Simulation summary

Compound & Space group & Theory & Result & measured \\
\hline
TiNiCu2O4 & P2/m, monoclinic & r²SCAN+U & density 5.51 g/cm³; energy above competing phases 15 meV/atom & TiNiCu2O4 (CuFeO2 type, R-3m): density 5.48 g/cm³ (X-ray density) \\
Ce4CaBa3As8 & R-3m, rhombohedral & r²SCAN+rVV10 & density 5.63 g/cm³; energy above competing phases 49 meV/atom; cohesive energy 4.64 eV/atom & - \\
IrTe5 & P-3m1 & vdW-DF-cx & density 8.34 g/cm³; energy above competing phases 83 meV/atom; states at Fermi level 0.41 per eV per atom & - \\
RuAsSe & Pc, monoclinic & vdW-DF-cx & density 8.06 g/cm³; energy above competing phases 23 meV/atom & RuAsSe (arsenopyrite type, P21/c): density 8.11 g/cm³ (298 K, X-ray density) \\
Be2LiCsI3Cl3 & P1, triclinic & r²SCAN+rVV10 & density 3.55 g/cm³; energy above competing phases 33 meV/atom; cohesive energy 3.33 eV/atom & - \\
CuBeSe2 & I-42d & r2SCAN & density 5.12 g/cm³; energy above competing phases 72 meV/atom; cohesive energy 3.69 eV/atom; states at Fermi level 0.69 per eV per atom & - \\
ZnCuLi4Si2 & P-6m2, hexagonal & r2SCAN & density 2.91 g/cm³; energy above competing phases 21 meV/atom; cohesive energy 2.91 eV/atom; states at Fermi level 0.14 per eV per atom & - \\
wurtzite-kesterite ZnAg2SiS4 & - & r²SCAN+rVV10 & density 4.42 g/cm³; energy above competing phases -12 meV/atom; cohesive energy 3.73 eV/atom & density 4.366 g/cm³ (monoclinic, calculated from X-ray cell) \\
CdDyCsSe3 & Cmcm, orthorhombic & r²SCAN+rVV10 & density 5.77 g/cm³; energy above competing phases -8 meV/atom & density 5.755 g/cm³ (orthorhombic, 153 K, X-ray density) \\
GaErO3 & P63cm, hexagonal & r2SCAN & density 7.90 g/cm³; energy above competing phases 22 meV/atom & - \\
HgAs2 & Pna21 & r2SCAN & density 7.04 g/cm³; cohesive energy 2.03 eV/atom & - \\
Sn7Al2Pt3Lu4Dy6Ce2O42 & P-3m1, trigonal & r2SCAN & density 8.45 g/cm³; energy above competing phases 52 meV/atom & - \\